Computed values

osmium tetracarbonyl dichloride (P42/mnm) was studied in HSE06, where its calculated lowest direct bandgap equals 3.78 eV, its calculated Eg (with SOC) equals 3.58 eV and its calculated Eg^dir (with SOC) equals 3.65 eV.
Within r²SCAN, Y3Mg4Pt4 (Immm) is found to have a DOS at EF with SOC of 0.45 per eV per atom and an E_coh with spin-orbit coupling of 4.55 eV/atom.
Within r2SCAN+rVV10, C11H11BrO2S (P-1) is found to have a calculated energy band gap of 4.0 eV.
Sc2NiAl3 (P63/mmc) was studied in r²SCAN, where its absolute value of the nuclear quadrupole coupling constant of aluminum equals 3.79 MHz and its highest-frequency Al NQR line equals 1.10 MHz.